DFT results

At the r2SCAN+rVV10 level, W$_{11}$Ga$_6$Te$_6$S$_{22}$ [P$\bar{6}$, hexagonal] shows a volume of 21.6 Å³/atom.
According to r²SCAN, NbP$_2$ [C2/m, monoclinic] has a formation energy of -0.77 eV/atom.
At the HSE06 with spin-orbit coupling level, Pb$_8$BaRb$_6$O$_{12}$ [R3, rhombohedral] shows an excess of the least direct gap over the band gap by HSE06 with spin-orbit coupling of 0.00 eV and a narrowing of HSE06's band gap by spin-orbit coupling of 0.56 eV.
According to phonons alone in r2SCAN, at 300 K, Bi$_2$Rh [P$\bar{1}$, triclinic] has a mean free path of electrons at 300 K in r2SCAN of 15.1 nm.
At the r2SCAN+rVV10 level, the (11$\bar{2}$0) Ga$_2$Hg surface [P$\bar{3}$m1, trigonal] shows a work function of 4.28 eV.
At the GGA-PBEsol level, CdRu$_4$Hf$_2$Te [I4$_1$/amd, tetragonal] shows a bulk modulus of 212 GPa.
According to r²SCAN, the (11$\bar{3}$) ZrHf$_7$O$_{16}$ surface [P$\bar{1}$, triclinic] has a surface energy of 1.24 J/m2.
According to r2SCAN+rVV10, BaSe$_2$ [C222$_1$, orthorhombic] (temperature: 300) has a lattice thermal conductivity in its best direction at 300 K by the Boltzmann equation in r2SCAN of 1.65 W/(m K), a mean lattice thermal conductivity with one isotope of each element at 300 K by the Boltzmann equation in r2SCAN of 1.46 W/(m K), a share of the heat-carrying phonons' scattering that is by four-phonon collisions at 300 K by the Boltzmann equation in r2SCAN of 10.3 %, a free path beyond which half of the heat is carried at 300 K by the Boltzmann equation in r2SCAN of 15.0 nm, a lattice thermal conductivity along a at 300 K by the Boltzmann equation in r2SCAN of 1.27 W/(m K) and a lattice thermal conductivity along b at 300 K by the Boltzmann equation in r2SCAN of 1.43 W/(m K).
At the r²SCAN level, Mn$_2$MgCaO$_4$ [R$\bar{3}$m, rhombohedral] shows a lowest optical vibration at Γ of 102 cm⁻¹.
According to r²SCAN, Re$_3$W$_6$Ti [P4/mmm, tetragonal] has a ratio of the second-greatest to the greatest of the three principal plasma energies of 1, a share of sunlight that a flat surface absorbs of 36 %, a transmittance of daylight through a film 10 nm thick of 22 %, a plasmonic quality −ε1/ε2 at 633 nm of 0.00, a reflectance at 633 nm of 52 % and a contrast of the reflectance between polarisations at 633 nm of 4 points.
According to anisotropic Eliashberg theory in r2SCAN, LiC5 [C2/m] (spin-orbit: if heavy) has a superconducting temperature by anisotropic Eliashberg theory in r2SCAN, with any correction for spin-orbit coupling of 1.4 K.
According to r2SCAN, for the best-conducting or the mean polarisation, Y$_4$ON$_3$ [Pm$\bar{3}$m, cubic] has an energy of the lowest plasmon for the best-conducting or the mean polarisation of 1.86 eV.
According to r²SCAN, the (021) YCa$_3$O$_4$ surface [Cmmm, orthorhombic] has a work function of 3.14 eV.
According to r²SCAN, LuGdO$_3$ [C2, monoclinic] (remark: the magnetic order is undecided) has a net magnetic moment of 0.00 μB/atom.
At the r²SCAN level, Al$_7$CuLiO$_{14}$H$_5$ [R3m, rhombohedral] shows a lowest optical vibration at Γ of 29 cm⁻¹, a highest vibration at Γ, with the longitudinal shift of 2043 cm⁻¹ and a mean frequency of the polar vibrations of 181 cm⁻¹.
According to r²SCAN, Mn$_4$AsTe$_2$ [I4/mmm, tetragonal] has a net magnetic moment of 0.00 μB/atom.
According to r²SCAN, Cs$_2$Te$_3$ [Cmc2$_1$, orthorhombic] has a volume of 47.0 Å³/atom.
At the r²SCAN level, Sn$_3$Ac$_4$ [I$\bar{4}$3d, cubic] (treated as non-magnetic) shows a formation energy of -0.87 eV/atom.
At the Boltzmann equation in r2SCAN+U, with Ra's mass set to 39 level, NiRaO$_3$ [P6$_3$/mmc, hexagonal] (temperature: 300, mass of: Ra, mass: 39.0) shows a mean lattice thermal conductivity at 300 K by the Boltzmann equation in r2SCAN+U, with one element's mass changed of 17.21 W/(m K), a lattice thermal conductivity in its best direction at 300 K by the Boltzmann equation in r2SCAN+U, with one element's mass changed of 39.99 W/(m K), a lattice thermal conductivity in its worst direction at 300 K by the Boltzmann equation in r2SCAN+U, with one element's mass changed of 5.82 W/(m K), a ratio of the best direction's lattice thermal conductivity to the worst's at 300 K by the Boltzmann equation in r2SCAN+U, with one element's mass changed of 6.87, a mean lattice thermal conductivity with one isotope of each element at 300 K by the Boltzmann equation in r2SCAN+U, with one element's mass changed of 17.94 W/(m K) and a mean width of the phonons, as a share of their frequency, at 300 K by the Boltzmann equation in r2SCAN+U, with one element's mass changed of 1.05 %.
According to r²SCAN, Be$_2$Au [P6$_3$/mmc, hexagonal] has a bulk modulus of 160 GPa.
According to r2SCAN+rVV10, SnZnNa$_2$O$_4$ [Pc, monoclinic] has a volume of 14.3 Å³/atom.
At the r²SCAN level, NaLiAu4 [F-43m] shows a formation energy of -0.37 eV/atom.
At the r²SCAN level, the (110) Nb$_{13}$ZrN surface [P4/nmm, tetragonal] shows a surface energy of 2.18 J/m2.
At the r2SCAN's bands fitted to HSE06's (with spin-orbit coupling) level, Bi4CuRh4SnIr3Te3Se8 [R3] (temperature: 600, bands: hse06, carriers: electrons, doping: 19) shows a band gap of the bands used, in HSE06 with spin-orbit coupling of 0.44 eV.